DFT results

DFT (PBE) run on orthorhombic Hf4CN in Cmmm, no. 65, 1:1 superlattice finished: average volume per atom = 15.9 Å³/atom